Computed values

a-InGaZnO4 model prepared by cooling at 3 K/ps, Ga atom (bonded to 4 O; 2.94 Å from the defect) at an O vacancy (charge +2; the missing O was bonded to 2 In and 1 Zn; nearest metals In at 2.2 Å, Zn at 2.5 Å, Ga at 2.9 Å, In at 3.4 Å and Zn at 3.5 Å) by r2SCAN (remark: not checked against measurements; a learned potential made the glass; without the cell's charged background, about 0.2 eV higher per unit of positive charge; with the core hole its sign may differ) → initial-state Ga 1s binding-energy shift (relative to its element's mean in the defect-free film) 0.39 eV, initial-state Ga 1s binding-energy shift (relative to the same atom without the defect) 0.17 eV
amorphous mixed oxide of indium, gallium and zinc in the atomic proportions 1:3:2, Ga atom (bonded to 5 O; 3.92 Å from the defect) at an O vacancy holding two H (charge 0; as two H on metals; the missing O was bonded to 2 Ga and 1 Zn; nearest metals Ga at 1.9 Å, Ga at 2.0 Å, Zn at 2.2 Å, Ga at 3.1 Å and Ga at 3.2 Å) by r2SCAN (remark: not checked against measurements; a learned potential made the glass; with the core hole its sign may differ) → initial-state Ga 1s binding-energy shift (relative to its element's mean in the defect-free film) -0.31 eV, initial-state Ga 1s binding-energy shift (relative to the same atom without the defect) -0.12 eV